According to r2SCAN with spin–orbit coupling, CuNiFe (No. 44) has an orbital moment μL of Fe for b-axis magnetisation of 0.056 μ_B and a Fe orbital magnetic moment (spin quantization axis along c) of 0.058 μ_B.